DFT results

Q: What does DFT (r2SCAN) give for a Mg-for-Fe substitution (Mg(Fe)) in D019 Fe3Ga (1 in every 18 substituted)?
A: The substitution energy is 0.7 eV.

Task: estimate the DFT (PBEsol) result for Zn substituting for Al (site 2 of 2) in MnFeAl2 (I-4m2) (1 in 18).
Answer: substitution energy 0.7 eV

Q: What does hybrid DFT (HSE06) give for Mn substituting for Cu in BaCu2O2 (I41/amd) (1 in 12)?
A: The substitution energy is -0.2 eV.

Task: estimate the DFT (PBEsol) result for a Mo-for-Ru substitution (Mo(Ru)) in C2MnRuY (I-4m2, No. 119) (1 in every 5 substituted).
Answer: substitution energy 0.5 eV

Q: What does DFT (r2SCAN) give for a Ni-for-Cu substitution (Ni(Cu)) (site 2 of 2) in AlCu3 (Pmmn, No. 59) (1 in every 24 substituted)?
A: The substitution energy is -0.3 eV.

Q: What does DFT (r2SCAN) give for Sb substituting for Ge in KGeCl3 (P21/m) (1 in 6)?
A: The substitution energy is 1.3 eV.

Q: What does DFT (LDA) give for a Bi-for-Ge substitution (Bi(Ge)) (next to 5 Ge, 2 Ta and 3 W) in Ge6Ta2W (C222, No. 21) (1 in every 24 substituted) (remark: doubtful: it includes the strain energy of another functional's geometry)?
A: The substitution energy is 2.5 eV.

Task: estimate the MACE-MPA-0 (machine-learned potential) result for Bi substituting for Te (4-fold site) in MoSn3S4Te4 (Cm) (1 in 8).
Answer: substitution energy 0.4 eV

Task: estimate the DFT (PBEsol) result for a C-for-O substitution (C(O)) in Ag5O6Pb2 (P-31m, No. 162) (1 in every 12 substituted).
Answer: substitution energy 4.9 eV

Q: What does AM05 give for a Ba-for-Rb substitution (Ba(Rb)) in AuKRbSb (P21/m, No. 11) (1 in every 8 substituted) (remark: doubtful: it includes the strain energy of another functional's geometry)?
A: The substitution energy is -0.1 eV.

Q: What does DFT (PBEsol) give for a Hf-for-Ti substitution (Hf(Ti)) in MgNTi3 (R-3m, No. 166) (1 in every 21 substituted)?
A: The substitution energy is 0.3 eV.

Q: What does DFT (LDA) give for a Pb-for-Pt substitution (Pb(Pt)) in Pt2Si3 (P63/mmc, No. 194) (1 in every 12 substituted) (remark: doubtful: it includes the strain energy of another functional's geometry)?
A: The substitution energy is 4.0 eV.

Task: estimate the PET-OMat-S (machine-learned potential) result for a Mn-for-Co substitution (Mn(Co)) (3-fold site) in AgAl4Co2 (R3m, No. 160) (1 in every 8 substituted).
Answer: substitution energy -0.2 eV

Q: What does DFT (r2SCAN) give for a Sc-for-La substitution (Sc(La)) in LaSSbZn (R-3m, No. 166) (1 in every 8 substituted)?
A: The substitution energy is 1.3 eV.

Task: estimate the MS0 result for a Zn-for-Al substitution (Zn(Al)) (site 4 of 4) in ordered In0.125Ga0.375Al0.5N (P3m1, No. 156) (1 in every 12 substituted) (remark: doubtful: it includes the strain energy of another functional's geometry).
Answer: substitution energy 4.7 eV

Task: estimate the DFT (r2SCAN) result for a W-for-Ga substitution (W(Ga)) in Heusler Co2GaMn (1 in every 8 substituted).
Answer: substitution energy 0.2 eV

Task: estimate the PET-OMat-S (machine-learned potential) result for a Lu-for-Ca substitution (Lu(Ca)) (12-fold site) in Au2Ca3Sb4Zn2 (P-3m1, No. 164) (1 in every 9 substituted).
Answer: substitution energy 0.6 eV

Q: What does DFT (LDA) give for Si substituting for Ga (4-fold site) in Ca2AgGa3Al4 (C222) (1 in 9) (remark: doubtful: it includes the strain energy of another functional's geometry)?
A: The substitution energy is 0.3 eV.

Task: estimate the hybrid DFT (HSE06) result for a Zn-for-Sn substitution (Zn(Sn)) in IrSn2 (Fm-3m, No. 225) (1 in every 16 substituted) (remark: doubtful: it includes the strain energy of another functional's geometry).
Answer: substitution energy 0.5 eV

Task: estimate the DFT (PBEsol) result for a Ge-for-N substitution (Ge(N)) in Al3NP2 (Imm2, No. 44) (1 in every 9 substituted).
Answer: substitution energy 3.9 eV

Q: What does MS-B86bl give for Zn substituting for Mn in HMnOCl (Cmc21) (1 in 8) (remark: doubtful: it includes the strain energy of another functional's geometry)?
A: The substitution energy is 0.7 eV.

Q: What does r2SCAN+rVV10 give for a Pb-for-Na substitution (Pb(Na)) in Br4CdNa2 (Cmmm, No. 65) (1 in every 8 substituted)?
A: The substitution energy is 3.8 eV.

Task: estimate the PET-MAD-S 1.6 (machine-learned potential) result for a S-for-Se substitution (S(Se)) in ordered YTe0.5Se0.5 (P63/mmc, No. 194) (1 in every 8 substituted).
Answer: substitution energy -0.5 eV

Task: estimate the DFT (r2SCAN) result for a Te-for-Cl substitution (Te(Cl)) in a sheet of Cl2HfS2 (1 in every 12 substituted).
Answer: substitution energy 2.9 eV

Q: What does hybrid DFT (HSE06) give for Ge substituting for Pb (site 3 of 3) in Pb5Sn3Te8 (Cmmm) (1 in 10) (remark: doubtful: the cells may differ in a second way, such as a distortion that only some of them made, so their differences needn't come from the stated change)?
A: The substitution energy is 1.0 eV.

Task: estimate the r2SCAN+D4 result for a Cl-for-S substitution (Cl(S)) (site 5 of 6) in ordered ZnS0.75Te0.25 (Cm, No. 8) (1 in every 12 substituted).
Answer: substitution energy 1.8 eV

Task: estimate the DFT (r2SCAN) result for an As-for-O substitution (As(O)) (next to 2 Cu) in Ba2CuO3 (Immm, No. 71) (1 in every 15 substituted) (remark: doubtful).
Answer: substitution energy 5.0 eV

Task: estimate the hybrid DFT (HSE06) result for Ta substituting for Nb (site 1 of 3) in Nb5Ru (C2/m) (1 in 20) (remark: doubtful: it includes the strain energy of another functional's geometry).
Answer: substitution energy -0.1 eV

Q: What does DFT (PBEsol) give for a Sb-for-Bi substitution (Sb(Bi)) in BiCu2InSe4 (I-42m, No. 121) (1 in every 4 substituted)?
A: The substitution energy is 0.4 eV.

Task: estimate the optB86b-vdW result for a Pt-for-Zr substitution (Pt(Zr)) in CdI2-type zirconium ditelluride (1 in every 9 substituted) (remark: doubtful: it includes the strain energy of another functional's geometry).
Answer: substitution energy 2.6 eV

Task: estimate the r2SCAN+SOC result for a Cl-for-As substitution (Cl(As)) in wurtzite gallium arsenide (P63mc, No. 186) (1 in every 24 substituted) (remark: doubtful: it includes the strain energy of another functional's geometry).
Answer: substitution energy 1.9 eV

Q: What does DFT (r2SCAN) give for an Y-for-Ba substitution (Y(Ba)) in BaF5La (C2/c, No. 15) (1 in every 6 substituted)?
A: The substitution energy is 2.8 eV.